DFT results

r2SCAN+rVV10 gives the (010) surface of Ca5MnP4 (Cm) (8.1 Å film) (remark: not the ground state) an electron affinity of 3.10 eV.